monoclinic O4 Sr1 Te1 (space group P2/c, monoclinic)
functional: DFT-HSE06
lattice constant a: 5.440 angstrom
lattice parameter b: 6.144 angstrom
length of lattice vector c: 5.250 angstrom
density: 5.290 g/cc
average nearest-neighbour interatomic distance: 1.987 angstrom
∠(a, c) of the conventional cell: 92.70 deg

Ca3BPO3 (space group P63/mmc), neutral B vacancy, 48-atom cell
functional: DFT-r2SCAN
highest spin magnetic moment among all atomic sites: 0.631 Bohr magnetons

tetragonal Mo1 Ni1 Ti2 (space group P4/mmm, tetragonal), (110) slab, 8.7 Å thin film
functional: v2-sregTM
density of states N(E) averaged over approximately EF ± 0.2 eV: 1.064 states/eV per atom

monoclinic Ir1 Mo4 Nb2 Rh1 (space group Pm, monoclinic)
functional: HISS
density of states N(E) averaged over approximately EF ± 0.4 eV: 0.721 states/eV per atom

orthorhombic Ge3 Ni2 Pd4 (space group Amm2, orthorhombic)
functional: DFT-r2SCAN
density of states N(E) averaged over approximately EF ± 0.4 eV: 0.334 states/eV per atom
formation energy referenced to the P-62m phases of Pd2Ge and Ni2Ge: 86.34 meV/atom

monoclinic Al3 In1 N10 Sc4 Y2 (space group C2/m, monoclinic)
functional: SevenNet-0 (machine-learned potential)
volume per atom: 11.5 Å³/atom

tetragonal Ag1 Au4 Nb1 (space group P4/mmm, tetragonal), neutral Au monovacancy (next to 8 Au and 4 Nb), pure-element reservoirs, 24-atom supercell
functional: DFT-PBEsol
ΔEf: 1.78 eV

cubic Li1 Pb1 Rh1 Zr1 (space group F-43m, cubic), (110) slab, 9.2 Å thin film
functional: DFT-r2SCAN
conduction band minimum below the vacuum level: 2.99 eV

tetragonal Mg1 Ti1 Zr2 (space group P4/mmm, tetragonal), (110) slab, 4.3 Å thin film
functional: DFT-PBEsol
workfunction: 3.62 eV

tetragonal In5 Ti1 Zr4 (space group P4/mmm, tetragonal)
functional: PET-OMAD-S (machine-learned potential)
elastic constant C44: 83.56 GPa
isotropic Poisson ratio (VRH): 0.287
speed of sound (longitudinal, polycrystalline): 4.473 km/s
transverse elastic wave velocity in the polycrystal: 2.445 km/s
Debye characteristic temperature from elastic data: 295.9 K

Fr2WOCl5 (space group I4mm), S substituting for O, 1 in 4
functional: DFT-r2SCAN
density of states N(E) averaged over approximately EF ± 0.4 eV: 0.321 states/eV per atom

orthorhombic Ga2 Sb1 Zr5 (space group Fmmm, orthorhombic)
functional: r²SCAN+SOC
density of states N(E) averaged over approximately EF ± 0.4 eV: 1.056 states/eV per atom

D03-ordered Fe3Al, Cu incorporated on the Al sublattice, 1 in every 8 substituted
functional: PBEsol+DMFT
long-time d-shell moment in the paramagnet (maximum over sites): 2.182 Bohr magnetons
maximum short-time (τ = 0) d-shell moment: 2.522 Bohr magnetons

orthorhombic Co1 Si3 Zr1 (space group Cmmm, orthorhombic), neutral Co monovacancy, 50-site supercell
functional: SG4
density of states N(E) averaged over approximately EF ± 0.4 eV: 0.313 states/eV per atom

monoclinic Pd1 Se4 Sn1 (space group C2/m, monoclinic), N incorporated on the Se sublattice (next to 2 Pd and 1 Sn), 1 in every 24 substituted
functional: SCAN+rVV10
total spin magnetic moment of the cell: 1 Bohr magnetons
highest spin magnetic moment among all atomic sites: 0.617 Bohr magnetons

monoclinic Au1 Ca2 Sr2 (space group C2/m, monoclinic), neutral Ca monovacancy (site 2 of 2), pure-element reservoirs, 30-atom supercell
functional: PET-MAD-S 1.6 (machine-learned potential)
remark: doubtful: a label or description may not fit the structure that was computed
ΔEf: 0.96 eV